Computed values

Mg at the Σ5 (310)[001] symmetric tilt grain boundary in fcc Cu, 1.24 solute atoms per nm²
functional: DFT (PBEsol)
remark: the same calculation in r2SCAN missed its lab check
segregation energy at the most stable site, relative to the most stable site in bulk Cu (negative = bound): -0.96 eV